[r2SCAN+rVV10] cubic SrLa2Se4 in Fd-3m, cubic, temperature: 600 K: frequency below which heat is carried in 100 nm grains (50%) = 34 cm-1, frequency below which heat is carried in 100 nm grains (90%) = 121 cm-1
[r2SCAN+U] monoclinic MnNbO4 in C2/m, monoclinic, temperature: 600 K: frequency below which heat is carried in 100 nm grains (50%) = 89 cm-1, frequency below which heat is carried in 100 nm grains (90%) = 327 cm-1
[r2SCAN+rVV10] monoclinic MnSnSe4 in P2/m, monoclinic, temperature: 600 K: frequency below which heat is carried in 100 nm grains (50%) = 57 cm-1, frequency below which heat is carried in 100 nm grains (90%) = 102 cm-1
[r2SCAN] rhombohedral GaCr3HfSe8 in R3m, rhombohedral, temperature: 300 K: frequency below which heat is carried in 100 nm grains (50%) = 47 cm-1, frequency below which heat is carried in 100 nm grains (90%) = 109 cm-1
[r2SCAN] BaSi6N8 in Imm2, at 300 K: frequency below which heat is carried in 100 nm grains (50%) = 248 cm-1, frequency below which heat is carried in 100 nm grains (90%) = 443 cm-1
[r2SCAN] trigonal Sr3Ga3SbSi2O14 in P321, trigonal, temperature: 600 K: frequency below which heat is carried in 100 nm grains (50%) = 70 cm-1, frequency below which heat is carried in 100 nm grains (90%) = 453 cm-1
[r2SCAN+rVV10] Ca8Bi3Sb3 in C2, at 300 K: frequency below which heat is carried in 100 nm grains (50%) = 34 cm-1, frequency below which heat is carried in 100 nm grains (90%) = 80 cm-1
[r2SCAN] tetragonal ZnCoON in P4/nmm, tetragonal, temperature: 600 K: frequency below which heat is carried in 100 nm grains (50%) = 116 cm-1, frequency below which heat is carried in 100 nm grains (90%) = 333 cm-1
[r2SCAN] tetragonal Be2SeS in P-4m2, tetragonal, temperature: 300 K: frequency below which heat is carried in 100 nm grains (50%) = 140 cm-1, frequency below which heat is carried in 100 nm grains (90%) = 249 cm-1
[r2SCAN+rVV10] tetragonal AgCd2InSe4 in I-42m, tetragonal, temperature: 300 K: frequency below which heat is carried in 100 nm grains (50%) = 32 cm-1, frequency below which heat is carried in 100 nm grains (90%) = 96 cm-1
[r2SCAN] tetragonal CaSmCuO3Cl in P4/nmm, tetragonal, temperature: 300 K: frequency below which heat is carried in 100 nm grains (50%) = 118 cm-1, frequency below which heat is carried in 100 nm grains (90%) = 474 cm-1
[r2SCAN] monoclinic AgCuPtO4 in C2/m, monoclinic, temperature: 300 K: frequency below which heat is carried in 100 nm grains (50%) = 66 cm-1, frequency below which heat is carried in 100 nm grains (90%) = 251 cm-1